DFT results

formula; symmetry; case; theory; WF [eV]
Ba2IrO3; Immm; (0 1 0) facet, d_slab = 8.0 Å; r²SCAN; 2.25